compound  symmetry  case  functional  remark  result  lab value
SrMgLaIn  F-43m  neutral Mg-on-La antisite, 32-atom cell  r2SCAN  -  DOS near EF (about ±0.4 eV) 0.613 states/eV per atom  -
MgPd₉Cu₂  No. 123  Zn dopant on a Cu site, substituted fraction x = 1/8  PBEsol  -  ΔE_sub -1.0 eV  -
Sc₃Pd₂Zn  No. 123  (110) surface plane, 7.0 Å thick film  PBEsol  doubtful  DOS near EF (about ±0.2 eV) 0.753 states/eV per atom  -
Zr₄NS  No. 109  -  MACE-MPA-0 (machine-learned potential)  without LO-TO splitting  highest phonon wavenumber at q = 0 (without LO–TO splitting) 377 cm-1  -
PtIn₂  No. 225  Hf dopant on an In site, substituted fraction x = 1/16  MACE-MPA-0 (machine-learned potential)  -  ΔE_sub -0.7 eV  -
Ga₅AlN₅As  No. 143  neutral N vacancy (site 3 of 3), 36-atom supercell  PBEsol  -  M_tot per cell 0.926 μ_B; highest spin moment of any atom 0.105 μ_B  -
ordered NbCoSi₀.₇₅Ge₀.₂₅  No. 215  -  r2SCAN  -  average volume per atom 15 A^3/atom  -
Hf4S5Te3  Pm  Se substituting for Te (site 3 of 3), 1 in 6  rVV10  -  ΔE_sub -0.7 eV  -
MoPt₄  No. 87  -  PBEsol  -  bulk elastic modulus 298 GPa  -
AuCu5  -  (10-10) film, about 12 Å thick ({11-20} on the underlying hexagonal axes), with Ag for the outermost Cu  PBEsol  -  DOS near EF (about ±0.2 eV) 0.267 states/eV per atom  -
V₄CrFe₃  No. 123  neutral Cr-on-vanadium antisite defect (8-fold site), 32-atom supercell, elemental reference states  r²SCAN+rVV10  doubtful: it includes the strain energy of another functional's geometry  defect formation energy 0.6 eV  -
NbCo₂  No. 227  Fe dopant on a Nb site, substituted fraction x = 1/8  HISS  doubtful: the cells may be in different spin or electronic states, so their differences needn't come from the stated change  DOS near EF (about ±0.4 eV) 0.378 states/eV per atom; M_tot per cell 35.61 μ_B  -
Ta₄W₄Mo₃  No. 12  (100) surface plane, 14.3 Å thick film  r2SCAN  -  DOS near EF (about ±0.2 eV) 0.704 states/eV per atom  -
TaNb2O6  P42/mnm  (101) surface, 8.6 Å film  PBEsol+DMFT  -  maximum long-time d-shell magnetic moment in the paramagnetic phase 0.241 μ_B; largest equal-time local magnetic moment of any d shell 1.452 μ_B  -
ScTiIrNi  No. 216  -  HSE06  doubtful: it includes the strain energy of another functional's geometry  enthalpy of formation -0.8 eV/atom  -
BaSrSi  No. 62  (100) surface plane, 12.6 Å thick film  PBEsol  -  surface formation energy 0.6 J m-2  -
FePd3Cu  Cmcm  (001) surface, 3.9 Å film  MACE-MPA-0 (machine-learned potential)  -  surface formation energy 1.5 J m-2  -
wurtzite InAs  P63mc  -  GFN1-xTB (tight binding)  -  isotropic shear modulus μ (Hill approximation) 13.61 GPa; Young's modulus E in the Hill approximation 37.62 GPa; C11 71.43 GPa; C12 46.82 GPa; C13 38.01 GPa; C33 91.03 GPa  InAs (F-43m): Young's modulus = 74 GPa; InAs (zincblende, F-43m): shear modulus = 31.4 GPa (isotropic polycrystal average)
LiMg₃Rh₄Zn₄  No. 8  -  HSE12+SOC  -  calculated bandgap energy 0.0 eV  -
Si₈C₇Ge  No. 216  neutral native C interstitial, 64-atom supercell, elemental reference states  MACE-MPA-0 (machine-learned potential)  -  defect formation energy 2.7 eV  -
Sc₂NiAg  No. 123  (110) surface plane, 9.0 Å thick film  BEEF-vdW  -  work function Φ 3.5 eV  -
LaAu₂Zn₂  No. 139  (100) surface plane, 6.1 Å thick film  r²SCAN+SOC  -  DOS near EF (about ±0.2 eV) 0.605 states/eV per atom  -
Ca2Au2PSb  P3m1  S substituting for Sb, 1 in 9  r2SCAN  doubtful  ΔE_sub -0.2 eV  -
ordered InSbSe₁.₅Te₁.₅  No. 12  -  r²SCAN+D3(BJ)  -  a 19.98 Å; b-axis length 4.134 Å; unit-cell edge length c 7.110 Å; ρ 6.216 g/cm3; average nearest-neighbor distance ⟨dNN⟩ 2.827 Å; ∠(a, c) of the conventional cell 96.19 deg  -
NiAgCu4  P-3m1  (10-10) surface, 6.7 Å film  r2SCAN  doubtful  DOS near EF (about ±0.2 eV) 0.440 states/eV per atom  -
Sc₄Au₂AgGa  No. 166  (112̄0) surface plane, 11.9 Å thick film  vdW-DF-C09  -  calculated bandgap energy 0.0 eV  -
RhBiS  P213  -  PBE0  -  optical absorption threshold at 10 per micron 2.011 eV; optical reflectivity at a wavelength of 589 nm 51.02 %; n(589 nm) 5.905; Im(ñ) at 589 nm 0.741; n(193 nm) 1.364; Im(ñ) at 193 nm 2.700  -
PtPd₃  No. 187  Au dopant on a Pt site, 25% Au-doped  HSE06  -  DOS near EF (about ±0.4 eV) 1.237 states/eV per atom  -
CoNi₂Cu₃Al₆  No. 65  Pt dopant on a Ni site, substituted fraction x = 1/4  PBEsol  -  a 5.928 Å; b-axis length 17.35 Å; unit-cell edge length c 2.899 Å; average distance from the dopant site to its 8 nearest neighbors 2.576 Å; relative change in mean atomic volume 1.968 %  -
TaAs  No. 109  Hf dopant on a Ta site, substituted fraction x = 1/18  HSE06  doubtful: it includes the strain energy of another functional's geometry  ΔE_sub -0.8 eV  -
ZrMo3S8  P-6m2  Bi substituting for Mo (site 2 of 2), 1 in 9  rVV10  -  DOS near EF (about ±0.4 eV) 0.258 states/eV per atom  -
CrGe₂  No. 62  -  HSE06  -  DOS near EF (about ±0.4 eV) 0.088 states/eV per atom  -